First-principles data

wurtzite CoO(0001) with 5.7 bridging OH per nm² (a model of cobalt's native oxide), reaction O-H* + MoO2Cl2 → O-MoO2Cl* + HCl, 1.40 nm² cell / HSE06-D3(BJ)//r2SCAN+rVV10 (remark: not checked against measurements) / reaction energy (from the separated reactants to the separated products, with the surface annealed) -1.61 eV
amorphous Ta2O5 with 4.7 OH per nm², reaction [C2H5O]* + MoO2Cl2 → Cl* + [C2H5O]MoO2Cl at a full inhibitor layer of ethanol (bound by EtOH + OH* → C2H5O* + H2O; 4.7 per nm²), 1.27 nm² cell / HSE06-D3(BJ)//r2SCAN+rVV10 (remark: not checked against measurements; one patch of a glass that a learned potential made; the slab has a lower form) / reaction energy (from the separated reactants to the separated products) 0.15 eV
the reaction CH3C(CH)OH* → CH3C(C)OH* + H* on Ru/Si-terminated CsCl-type RuSi(110) / rev-vdW-DF2 (remark: not checked against measurements) / reaction energy (each species adsorbed separately) -0.13 eV
amorphous Al₂O₃ with 7.2×10¹⁴ OH/cm², reaction [C2H3O2]* + AlMe2(OiPr) → Me* + [C2H3O2]AlMe(OiPr)* (AlMe2(OiPr) = isopropoxodimethylaluminium) at a full inhibitor layer of acetic acid (bound by AcOH + OH* → C2H3O2* + H2O; 5.4 per nm²), less one molecule per cell,, 1.11 nm² cell / r2SCAN+rVV10 (remark: not checked against measurements; one patch of a glass that a learned potential made; the reference layer relaxed to a lower form; the slab has a lower form) / reaction energy (from the separated reactants to the adsorbed products) -0.35 eV
the reaction CH3CH2I* → CH2CH2I* + H* on Ni(111) / RPBE//rev-vdW-DF2 (remark: not checked against measurements) / reaction energy (each species adsorbed separately) 0.81 eV
CCHCHCCC* dissociation into CCHCHC* and C2* on the Al/Ir-terminated IrAl(110) surface / optB88-vdW//rev-vdW-DF2 (remark: not checked against measurements) / reaction energy (each species adsorbed separately) 0.24 eV
clean Ru(0001) surface, reaction Ru(dmbd)(CO)3 → Ru(dmbd)(CO)3* (between the inhibitors; Ru(dmbd)(CO)3 = tricarbonyl(2,3-dimethylbutadiene)ruthenium) at a full inhibitor layer of pyridine (bound by pyridine → pyridine*; 2.5 per nm²), 1.57 nm² cell / r2SCAN+rVV10 (remark: not checked against measurements; other bonds change too; the inhibitors move aside, over an unknown barrier) / reaction energy (from the separated reactants to the adsorbed products) -2.82 eV
otherwise bare Si(001)-(2×1), reaction H* + Br* → HBr(g) (recombinative desorption) at the two atoms of one dimer (Si-H and Ge-Br), 2.36 nm² cell / RPBE//r2SCAN+rVV10 (remark: not checked against measurements) / reaction energy (to the separated products) 1.84 eV
SiOCH model surface of methylated a-SiO₂ (2.8 Si-CH₃/nm², 1.4 OH/nm²), reaction O-H* + EtI → O-C2H5* + HI (EtI = iodoethane), 1.45 nm² cell / HSE06-D3(BJ)//r2SCAN+rVV10 with a CCSD(T) cluster correction (remark: not checked against measurements; one patch of a glass that a learned potential made; the slab may have a lower form) / reaction energy (from the separated reactants to the adsorbed products) -0.06 eV / reaction energy (from the separated reactants to the separated products) 0.24 eV / desorption energy of the gaseous product 0.30 eV
dissociation of adsorbed SiCl₃N(CH₃)₂ into adsorbed N(CH₃)₂ and SiCl₃ on the Si-terminated CoSi₂(111) surface / rev-vdW-DF2 (remark: not checked against measurements) / reaction energy (each species adsorbed separately) -0.81 eV
dissociation of adsorbed BN into B and N adatoms on Si-terminated PtSi(011) (lattice constants b < a < c) / r2SCAN+rVV10//rev-vdW-DF2 (remark: not checked against measurements; the surface itself rearranges) / reaction energy (each species adsorbed separately) 2.13 eV
reaction (Cp)* → CHCHCHCHCH* on Si-terminated MnP-type RhSi(011) (axes b < a < c) / r2SCAN+rVV10//rev-vdW-DF2 (remark: not checked against measurements) / reaction energy (each species adsorbed separately) 0.33 eV
cyclo[CH(O)CHCH₂CHCHCH]* + O* → cyclo[CH(O)CHCHCHCHCH]* + OH* on Ir(111) / RPBE//rev-vdW-DF2 (remark: not checked against measurements) / reaction energy (each species adsorbed separately) -0.01 eV
clean Mo(110) surface, reaction [O]* + MoCp2H2 → H* + [O]MoH(C5H5)2 (MoCp2H2 = bis(cyclopentadienyl)dihydridomolybdenum) at a full inhibitor layer of acetic acid (bound by AcOH → C2H3O* + O* + ½ H2; 3.9 per nm²), less one molecule per cell,, 1.54 nm² cell / optB88-vdW//r2SCAN+rVV10 (remark: not checked against measurements) / reaction energy (from the separated reactants to the separated products) 2.27 eV
reaction Ni(CH3CH(CH3)NCHCNCH(CH3)CH3)(iPr-dad)* → Ni(iPr-dad)* + CH3CH(CH3)NCHCNCH(CH3)CH3* on Si-terminated NiSi2(111), iPr-dad: 1,4-diisopropyl-1,4-diazabutadiene / r2SCAN+rVV10//rev-vdW-DF2 (remark: this method puts whole depositions too far uphill) / reaction energy (each species adsorbed separately) -0.71 eV
reaction AlH(N(CH3)2)2* → AlH(N(CH3)2)* + N(CH3)2* on Al/Rh-terminated RhAl(110) / r2SCAN+rVV10//rev-vdW-DF2 (remark: this method puts whole depositions too far uphill) / reaction energy (each species adsorbed separately) 0.51 eV